Calculated properties

We ran optB86b-vdW on YSc₂In₂N₅ (yttrium scandium indium nitride) (#139) (remark: doubtful: it includes the strain energy of another functional's geometry) and found that its formation energy from the elements is -1.15 eV per atom.